## MgCd$_6$ZnSe$_8$ (I$\bar{4}$m2), neutral Cd vacancy, supercell size: 32 atoms, reference: pure elements
DFT-LDA results
remark: doubtful: it includes the strain energy of another functional's geometry
defect formation energy: 3.53 eV